Calculated properties

We ran HISS on C on O's site near the interface of amorphous Al2O3 on β-Ga2O3(-201) (depth 3.4 Å in β-Ga2O3 (from interface 1)) (remark: one site in one model; includes a wider rearrangement of the stack; an unsure charge correction; its depth differs with its charge; the same calculation in HSE06 missed its lab check) and found that its (+4/+2) charge transition level above the VBM of β-Ga2O3 is 3.51 eV.